Within MACE-MPA-0 (machine-learned potential), ordered Zn₀.₂₅Cd₀.₇₅S [P4̄3m] is found to have a volume of 25 A^3/atom. Within PBE+U, MgVFeO4 [Cmcm] is found to have a formation energy per atom of -2.3 eV/atom. thorium(IV) oxide [Fm3̄m] ((001)-plane biaxial strain: +2%) was studied in PBEsol+D3(BJ)-ATM, where its hole eff. mass (directional harmonic avg.) equals 1.251 m₀, its strain energy E_s equals 14.54 meV per atom and its mean in-plane stress σ_∥ (positive = tensile) equals 8.086 GPa. Within GGA-PBE, Pd₂Au₃In₂Ge₃ [P2/m] is found to have a mean density of states in a window of roughly ±0.2 eV centred on E_F of 0.390 states/eV per atom. ordered WS₁.₅Te₀.₅ [P3m1] was studied in PBE0@PBE, where its calculated E_g^dir equals 2.301 eV. Within PET-MAD-S 1.6+D3(BJ) (machine-learned potential), ZrSSe [P3m1] is found to have a Hill-averaged shear modulus G_H of 23.01 GPa, a Hill Young's modulus E_H of 57.11 GPa, an elastic tensor component C11 of 128.8 GPa, an elastic tensor component C12 of 25.53 GPa, an elastic tensor component C13 of 10.58 GPa and an elastic tensor component C33 of 38.46 GPa. wurtzite magnesium telluride [P6₃mc] was studied in GGA-PBEsol, where its Hill-averaged shear modulus G_H equals 11.13 GPa, its Hill Young's modulus E_H equals 30.30 GPa, its elastic tensor component C11 equals 52.51 GPa, its elastic tensor component C12 equals 31.01 GPa and its elastic tensor component C13 equals 26.26 GPa. NiCuIn₂ [P2/m] was studied in MACE-MPA-0 (machine-learned potential), where its formation energy per atom equals -0.1 eV/atom. Within GGA-PBEsol, Ga₆PAs₂Sb₃ [P3m1] is found to have a volume of 25 A^3/atom. In₂GaAl₄P₇ [Imm2] was studied in PET-OMAD-S (machine-learned potential), where its volume equals 22 A^3/atom. Rb₂PbO₃ [Cmcm] (uniaxial strain ε = -0.8% along [100]) was studied in HSE06@PBE, where its calculated E_g^dir equals 2.832 eV. Ga₅PAs₂Sb₂ [R3m] was studied in PET-OMat-S (machine-learned potential), where its volume equals 26 A^3/atom. SnSiO4 [I-4m2] was studied in HSE06 hybrid DFT, where its calculated energy band gap equals 3.9 eV. Within GGA-PBEsol, Zr₄Cu₄HgGe [Cmmm] is found to have a unit cell dimension a of 4.144 Å, a unit cell dimension b of 13.11 Å, a unit cell dimension c of 6.153 Å, a theoretical density of 8.867 g/cm³, a mean nearest-neighbour (NN) spacing of 2.605 Å and a shortest Zr–X distance (X in the first shell) of 2.752 Å. Within PET-MAD-S 1.6 (machine-learned potential), ordered Sn₀.₅Ge₀.₂₅Si₀.₂₅ [P4̄m2] (pressurized to 4.5 GPa) is found to have a frequency of the lowest Γ-point optical mode (negative values denote imaginary frequencies) of 41.08 cm^-1. B2 TiCu [Pm3̄m] was studied in LAK, where its calculated energy band gap equals 0.0 eV. Ge2Si5C [Pmm2] (+1.8% shear strain between [010] and [001]) was studied in GFN1-xTB (tight binding), where its calculated energy band gap equals 0.0 eV. Within r2SCAN meta-GGA, BiVTe₄ [P6̄m2] is found to have a net magnetic moment μ of 0.2 Bohr magnetons per atom. LaSb2As3 [P-6m2] (+1.5% biaxial strain in the (10-10) plane, other dimensions held) was studied in r2SCAN meta-GGA, where its calculated energy band gap equals 0.0 eV. Within GGA-PBEsol, W₆AlSiC₄ [P6̄m2] (uniaxial strain ε = -1% along [11̄00]) is found to have a mean density of states in a window of roughly ±0.4 eV centred on E_F of 0.614 states/eV per atom, a strain energy E_s of 1.201 meV per atom and a σ (uniaxial, tension positive) of -2.936 GPa. A 2D form of ordered W₀.₅Mo₀.₅S₂ (biaxial in-plane strain ε = +2%) was studied in GGA-PBE, where its strain energy E_s equals 11.33 meV per atom and its average in-plane stress (tensile positive) equals 3.135 N/m. Within GGA-PBE, Pb2ZrSnO6 [P4mm] is found to have an effective mass of electrons of 0.36 m₀. Within GGA-PBEsol, Pt₂Pd₂GeSi₃ [Pm] (uniaxial strain ε = +1.5% along [001]) is found to have a volume of 15 A^3/atom. Within HSE06 hybrid DFT, CdMn₂ZnTe₄ [Pm] is found to have a calculated energy band gap of 1.5 eV.